When C8H4Cr2Te8P2 (space group Cmce) is calculated with LDA+U (remark: doubtful), the average electron effective mass is 0.62 m₀.
When BaF2 (space group P63/mmc) (at 12 GPa) is calculated with WC, the average electron effective mass is 0.54 m₀.
We ran r²SCAN on Cu$_{2}$MnZrS$_{4}$ (space group Fmm2) and found that its average electron effective mass is 0.62 m₀.
When AgAuS (space group Ima2) (P1 order with 50% unlike pairs) is calculated with r2SCAN+D3(BJ), the average electron effective mass is 0.13 m₀.
When C$_{4}$H$_{10}$Cl$_{2}$N$_{10}$Zn (space group C2/c) is calculated with HSE06 (remark: doubtful), the average electron effective mass is 9.11 m₀.
We ran r²SCAN on MgPb$_{4}$S$_{4}$Se (space group R3m) and found that its average electron effective mass is 0.27 m₀.
When BrF$_{5}$ (space group Cmc2$_{1}$) is calculated with rev-vdW-DF2, the average electron effective mass is 1.70 m₀.
When Hf$_{2}$N$_{2}$Se (space group P6$_{3}$/mmc) (+1.6% biaxial strain in the (0001) plane) is calculated with mBJ, the average electron effective mass is 0.47 m₀.
When RbMg$_{4}$Sb$_{3}$ (space group P4/mmm) (-0.5% uniaxial strain along [001]) is calculated with HSE06, the average electron effective mass is 0.36 m₀.
We ran PBEsol on Cd$_{4}$Se$_{2}$STe (space group I$\bar{4}$2m) and found that its average electron effective mass is 0.06 m₀.
We ran r²SCAN on half-Heusler TiPtGe (space group F-43m) (-0.75% uniaxial strain along [110]) (remark: doubtful) and found that its average electron effective mass is 0.56 m₀.
When YIn$_{2}$AlN$_{4}$ (space group P4/mmm) is calculated with AK13, the average electron effective mass is 0.11 m₀.
We ran HSE06 on CsPbInBr$_{5}$Cl (space group P1) (at 3 GPa) and found that its average electron effective mass is 0.61 m₀.
When C$_{10}$H$_{4}$Br$_{2}$N$_{4}$S$_{4}$ (space group P2$_{1}$/c) (at 4 GPa) is calculated with r2SCAN+rVV10, the average electron effective mass is 1.49 m₀.
When Ta3NbSn2S12 (space group P1) is calculated with r²SCAN (remark: doubtful), the average electron effective mass is 1.08 m₀.
When Sc$_{3}$GaAl$_{2}$N$_{6}$ (space group Cm) is calculated with BLYP, the average electron effective mass is 0.83 m₀.